crystal  space group  functional  bulk modulus B0 [GPa]
GaMn5  Cmmm  DFT-r2SCAN  83
MoNbB  Cmcm  DFT-PBEsol  275
Al12Sc11TlN24  Pm  DFT-r2SCAN  168
Ba3MnNb2O9  P-3m1  r²SCAN+U  143
ordered ZnSiSb1.5P0.5  C2  DFT-r2SCAN  64
Zn2OSe  I-42d  DFT-r2SCAN  98
Pd4Ag3  R-3m  DFT-r2SCAN  148
ZnCu2GeTeS3  P1  r²SCAN+rVV10  76
La2O4  C2/m  r²SCAN+rVV10  132
Li6UPd12  R-3  DFT-r2SCAN  105
HfTe  P4/nmm  DFT-r2SCAN  44
ZnZr3  I4/mmm  DFT-PBEsol  102